Computed values

PBEsol predicts that Ba2IrCu (Amm2) has an E_form of -0.05 eV per atom.

LDA predicts that Sc4Se3SCl4 (Fmm2) (under biaxial strain of -2% in the (001) plane) has a mean atomic volume of 22.0 Å³/atom.

r2SCAN predicts that Ag2TeF6 (P-31m) (remark: doubtful: it relaxed to a cell whose proportions differ from the given one's by over 8%) has an orientationally averaged effective hole mass (harmonic average) of 0.996 mₑ.

r2SCAN gives ScZrRuPt (F-43m) (under biaxial strain of +2% in the (001) plane) a lowest optical phonon frequency at Γ (imaginary shown as negative) of 108.3 cm^-1.

SevenNet-0 (machine-learned potential) predicts that VFeO3 (R3) has a C11 of 129.4 GPa, a C12 of 137.4 GPa, a C13 of 91.76 GPa, a C33 of 176.2 GPa and a C44 of 31.56 GPa.

HSE06 predicts that Cu3Sn (P6_3/mmc) (ε_biax = +2% in the (0001) plane, all other strains zero) has a lowest optical phonon frequency at Γ (imaginary shown as negative) of 79.78 cm^-1.

HSE06 predicts that Ir2AuZn3 (Cmmm) has an E_form of -0.29 eV per atom.

PBEsol gives Ag3Cu (I4/mmm) (in the unit cell of Pd3Cu) a density of states within about 0.2 eV of the Fermi energy of 0.256 states/eV per atom, a mean magnitude of the group velocity on the Fermi surface of 12.92 10⁵ m/s, a direction-averaged Drude plasma frequency of 9.277 eV, a free-carrier plasma energy in the ab plane of 9.149 eV, a ħω_p,c of 9.526 eV and a direction-averaged ρλ of 7.763 10⁻¹⁶ Ω m².

rVV10 gives Sn3S5Te (Cm) (in the unit cell of W3S5Te) a density of states within about 0.2 eV of the Fermi energy of 0.340 states/eV per atom.

SCAN+rVV10 predicts that Ge5Si2C (Cmm2) (pressurized to 16 GPa) has a density of states within about 0.2 eV of the Fermi energy of 0.036 states/eV per atom.

PBEsol gives K2SeI4 (I4/mmm) a lowest optical phonon frequency at Γ (imaginary shown as negative) of 28.51 cm^-1, an ε∞ (isotropic average) of 4.587 and a static refractive index n(0) averaged over directions of 2.142.

r2SCAN predicts that ZnIn4N4S (R3m) (under biaxial strain of +1% in the (0001) plane) has a unit cell dimension a of 3.612 Å, a c-axis length of 43.85 Å, a crystal density of 6.162 g/cm3, a ⟨dNN⟩ of 2.149 Å, a d_min(N–first shell) of 1.952 Å and a distance from N to its farthest first-shell neighbor of 2.195 Å.